According to PBEsol, at the ground state's structure, RbYO2 [R-3m] has a Ce(III) 5d level depth below EC (est.) of 0.27 eV.